We ran rev-vdW-DF2 on the reaction Ru(CH2CHCHCH2)(PhEt)* → Ru(cyclo[C(CHCH3)CHCHCHCHCH])(CH2CHCHCH2)* + H* on Ru(0001) precovered with 7.5 O per nm² (1.59 nm² cell, PhEt: ethylbenzene) (remark: this method missed its lab check on clean surfaces' barriers) and found that its TS energy vs. gas-phase reactant is -2.10 eV and its ΔE$_{TS}$ relative to the clean surface (gas-phase reference for both) is 0.83 eV.
When the reaction Al(CH3CH(CH2)CH3)2(Me-amd)* → Al(CH3CH(CH2)CH3)2* + Me-amd* on Al-terminated Ni2Al3(10-11) (Me-amd: N,N'-dimethylacetamidinate) is calculated with harmonic transition-state theory on optB88-vdW//rev-vdW-DF2 (remark: the same calculation in rev-vdW-DF2 missed its lab check on barriers), the log10 k$_{fwd}$ (s⁻¹) at 200 °C is 9.7, the log10 k$_{fwd}$ (s⁻¹) at 300 °C is 10.5, the log10 k$_{fwd}$ (s⁻¹) at 400 °C is 11.1, the log₁₀(k_−1/s⁻¹), reverse step, per site with θ = 1 for each reacting adsorbate, T = 300 °C is 6.4 and the log10 of the fraction of gas-phase collisions with the surface that lead to reaction at 300 °C is 0.0.
We ran GGA-PBEsol on a cluster of 5 Pt atoms on a MoTe$_{2}$ monolayer (lowest form found, unreacted with the surface) (remark: the same calculation in r2SCAN+rVV10 missed its lab check) and found that its energy gain per atom on clustering of isolated adatoms (positive if clustering is favorable) is 0.56 eV, its reaction energy for cluster(N) → cluster(N−1) + isolated adatom, all adsorbed is 0.64 eV, its formation energy per atom relative to the bulk metal is 1.85 eV and its fragmentation energy, N → 3 + 2 atoms, both fragments adsorbed is 1.91 eV.
We ran r²SCAN+rVV10 on polar orthorhombic (Pca21) HfO2 with Tb on 12.5% of the cation sites and compensating vacancies on 3.12% of the O sites (stress-free, one quasi-random Hf28Tb4O62 cell, uniform polarization reversal with the polar and spacer layers swapping roles) (remark: this method missed its lab check; real films switch at far lower fields) and found that its forward intrinsic coercive field (maximum-slope estimate from the switching path) is 9.7 MV/cm and its intrinsic coercive field from max. dE/dP along the path, backward switching is 2.9 MV/cm.
We ran r²SCAN+rVV10 on the etch step (*C)2(*CH)CH + H2O(g) → (*C)2(*CH)C(OH) + H2(g) (H2O replacing H) on H-terminated diamond(100)-(2×1), one H per dimer atom (1.01 nm² cell) (remark: its k-points omit Γ, so the gap may be too wide) and found that its slab valence band maximum (VBM) including surface states, relative to vacuum, before reaction is -4.66 eV, its lowest unoccupied orbital energy of the initial slab on the absolute vacuum scale is -0.30 eV and its slab HOMO energy vs. vacuum after reaction, with any gas-phase product removed is -4.72 eV.
When Rh(hfac)(CO)2 adsorbed on Rh(111) precovered with 0.6 hfac per nm² (1.57 nm² cell, hfac: hexafluoroacetylacetonate) is calculated with RPBE//rev-vdW-DF2 (remark: the same calculation in rev-vdW-DF2 missed its lab check on clean surfaces), the E$_{ad}$ (negative = bound) is 0.05 eV and the change in adsorbate binding energy from the clean surface (positive = weakened, negative = strengthened) is 0.46 eV.
When C$_{\mathrm{La}}$ in hexagonal lanthanum(III) oxide (P$\bar{3}$m1, no. 164) (net spin 2 μB at charge -3 and 1 μB at charge -4) is calculated with HISS (remark: the same atoms are lower as another defect; the host also self-traps holes; such values missed their lab check), the vertical photoluminescence energy for hole capture at charge -4 is 3.86 eV.
We ran r²SCAN on Zr$_{\mathrm{Ni}}$ in dinickel silicide (Pnma, no. 62) (the lowest of the inequivalent sites) (remark: not checked against measurements) and found that its solution energy of Zr relative to bulk Zr and bulk Ni is 1.02 eV.